When Co3Ir2Si10 (R-3m, No. 166) (-2.4% isotropic strain within the (010) plane) is calculated with PBEsol, the density of states within about 0.4 eV of the Fermi level is 0.329 states/eV per atom, the energy relative to the unstrained cell is 13.96 meV/atom and the mean in-plane stress, positive in tension is -7.091 GPa.
We ran PET-OMat-S (machine-learned potential) on NaLiNb2O6 (R3) (-3.6% biaxial strain in the (0001) plane, other dimensions held) and found that its energy relative to the unstrained cell is 23.40 meV/atom and its mean in-plane stress, positive in tension is -9.746 GPa.